Computed values

Q: What does r2SCAN on r2SCAN+rVV10 geometries give for an F atom (in F5W; bonded to W; F-W 1.85 Å; one of 3 alike) of reacted WF6 (split into F5W (on Ge and Si) and F (on Si)) on clean p(2×2)-reconstructed Si0.5Ge0.5(100) surface with asymmetric dimers (adsorbed at a surface density of 0.82 × 10¹⁴ per cm²) (remark: one random arrangement of the alloy; other products may be lower)?
A: The Q_Bader of F (ground state) is -0.59 e and the range of initial-state F 1s core-level shifts among like atoms (max − min) is 0.27 eV.

Q: What does r2SCAN on r2SCAN+rVV10 geometries give for an F atom (bonded to Xe) of intact adsorbed XeF2 on ZrO2(-111) (monoclinic, hydroxylated, bridging OH at 4.5 nm⁻²) (adsorbed at a surface density of 0.75 × 10¹⁴ per cm²) (remark: at best metastable, as a reacted form is lower; less sure, as electrons probably drifted into a level that the hole pulls down)?
A: The Bader charge of F with the core hole (hole charge included) is 0.03 e and the Bader electrons gained by the adsorbate upon core-hole creation (overestimates the charge transfer) is 0.49.